{"formula": "alpha-alumina", "case": "P-for-O substitution (P_{O})", "xc": "DD-RSH-CAM", "nearest-neighbour P–Al distance, charge state -1 [Å]": 2.09, "P dopant offset from the lattice site at q = -1 [Å]": 0.13}